Simulation summary

r2SCAN run on Ca2ZnAsP (space group Cmc2_1) finished: formation energy from the elements = -1.16 eV/atom
r2SCAN run on NiPtSi (space group Pnma) finished: formation energy from the elements = -0.59 eV/atom